Computed values

formula  system  theory  remark  valence band maximum below the vacuum level [eV]
GeSb₂Se₄  two-dimensional crystal  DFT (LDA)  doubtful  4.92
MoTe₂  two-dimensional crystal, strained +2.4% along both in-plane axes  DFT-PBE  -  5.00
InSe  two-dimensional crystal, -1.2% in-plane uniaxial strain perpendicular to the shortest lattice vector  PBE0@PBE  -  6.79
GeSb₂Se₂Te₂  two-dimensional crystal  DFT-PBE  doubtful  5.65
In₃SSe₂  two-dimensional crystal  r2SCAN+D3(BJ)  doubtful  6.28
GeBi2Se4  sheet  DFT-HSE06  doubtful  5.99
Bi₃Cl₃Pt₄Tl₂  two-dimensional crystal  RPBE  doubtful  4.92
Ga₄SSeTe₂  two-dimensional crystal, uniaxial strain of +2% parallel to the shortest primitive vector, no Poisson relaxation  HSE06@PBE  doubtful  5.97
MoTe₄W  two-dimensional crystal  RPBE  -  4.70
GeS₂Sn  two-dimensional crystal  DFT (LDA)  -  5.10
PbSb₂Te₄  two-dimensional crystal  DFT-r2SCAN  -  5.15
As2S3  sheet  DFT-PBE  -  5.61